First-principles data

Q: What does PET-MAD-S 1.6 (machine-learned potential) give for Ba2N2F in C2/c (+1% biaxial strain in the (001) plane) (remark: without LO-TO splitting)?
A: The highest zone-center phonon frequency is 1302 cm⁻¹.

Task: estimate the WC result for GeHgSr2 in I4/mmm.
Answer: volume 28.8 Å³ per atom

Task: estimate the vdW-DF3-opt1 result for Al2Pt2Rh in P-3m1.
Answer: formation energy -0.85 eV per atom

Task: estimate the HSE06 result for Fe3N (triiron nitride) in P6322.
Answer: net magnetic moment 2.42 μB per atom
In the lab, it shows a saturation moment per atom of 1.5 μB (ε).